According to DFT-r2SCAN, an H atom (of a hydroxyl; nearest O at 0.974 and 1.82 Å; its O has Ga at 1.86 Å (which has 4 O)) at interstitial H (charge -1; as a hydroxyl; nearest metals Ga at 2.2 Å, Ga at 2.3 Å, Ga at 2.6 Å, Zn at 2.7 Å and Ga at 2.8 Å) in a-InGaZnO4 (cooling rate 270 K/ps) (remark: such values missed their lab check, which had only other elements; a learned potential made the glass; metals trap two of the electrons, and in HSE06 such forms are almost never as stable as charge +1; includes a lasting rearrangement of the glass) has a ²H NMR quadrupolar coupling parameter C_Q of 0.263 MHz and a η (EFG) of 0.12.